{"formula": "NaCuMg3V3O12", "sg": "C2/c", "xc": "r²SCAN+U", "largest atomic magnetic moment [μB]": 0.64, "magnetic polarization J [T]": 0.00, "E(lowest non-FM order) − E(FM) [meV per magnetic atom]": -0.6}
{"formula": "MnCo2Ga3", "sg": "P-3m1", "xc": "r²SCAN", "largest atomic magnetic moment [μB]": 3.39, "magnetic polarization J [T]": 0.77, "spin polarization ratio at the Fermi energy (absolute value) [%]": 9, "E(lowest non-FM order) − E(FM) [meV per magnetic atom]": 18}